{"formula": "Nb4FeGe3", "sg": "I4/mcm", "xc": "r2SCAN", "resistivity times mean free path along worst axis [×10⁻¹⁶ Ω m²]": 27.8, "spin polarisation of current [%]": -2}
{"formula": "AgBaPdSb2", "sg": "P4/nmm, no. 129", "xc": "r²SCAN+rVV10", "resistivity times mean free path along worst axis [×10⁻¹⁶ Ω m²]": 36.6}
{"formula": "Sr3Zn2Bi4", "sg": "C2/m", "xc": "r²SCAN+rVV10", "resistivity times mean free path along worst axis [×10⁻¹⁶ Ω m²]": 233}
{"formula": "C2ErNi", "sg": "Amm2, no. 38", "xc": "r2SCAN", "resistivity times mean free path along worst axis [×10⁻¹⁶ Ω m²]": 63.8}
{"formula": "Al3Ni2Y", "sg": "P6/mmm, no. 191", "xc": "r2SCAN", "resistivity times mean free path along worst axis [×10⁻¹⁶ Ω m²]": 20.7}
{"formula": "Mg3Au2In", "sg": "P4/mmm", "xc": "r2SCAN", "resistivity times mean free path along worst axis [×10⁻¹⁶ Ω m²]": 10.2}
{"formula": "Hf3Rh2Zn3", "sg": "P-62m", "xc": "r2SCAN", "resistivity times mean free path along worst axis [×10⁻¹⁶ Ω m²]": 21.7}
{"formula": "Ag4F7Zn", "sg": "C2/m, no. 12", "xc": "r2SCAN", "resistivity times mean free path along worst axis [×10⁻¹⁶ Ω m²]": 692, "spin polarisation of current [%]": -97}
{"formula": "CdPd2Pt", "sg": "Cmmm, no. 65", "xc": "r2SCAN", "resistivity times mean free path along worst axis [×10⁻¹⁶ Ω m²]": 12.3}
{"formula": "Ba6Ag5In", "sg": "Immm", "xc": "r2SCAN", "resistivity times mean free path along worst axis [×10⁻¹⁶ Ω m²]": 27.6}
{"formula": "Au4HfMg", "sg": "C2/m, no. 12", "xc": "r2SCAN", "resistivity times mean free path along worst axis [×10⁻¹⁶ Ω m²]": 26.3}
{"formula": "Sm4Pd10In21", "sg": "C2/m", "xc": "r2SCAN", "resistivity times mean free path along worst axis [×10⁻¹⁶ Ω m²]": 63.4}
{"formula": "CMn2PaSi2", "sg": "P4/mmm, no. 123", "xc": "r2SCAN", "resistivity times mean free path along worst axis [×10⁻¹⁶ Ω m²]": 23.4}
{"formula": "Ca3P5Rh6", "sg": "Pmmn, no. 59", "xc": "r2SCAN", "resistivity times mean free path along worst axis [×10⁻¹⁶ Ω m²]": 42.8}
{"formula": "Ag6AlIn", "sg": "P4/mmm, no. 123", "xc": "r2SCAN", "resistivity times mean free path along worst axis [×10⁻¹⁶ Ω m²]": 10.1}
{"formula": "Ag6Ba5", "sg": "Cmmm, no. 65", "xc": "r2SCAN", "resistivity times mean free path along worst axis [×10⁻¹⁶ Ω m²]": 46.6}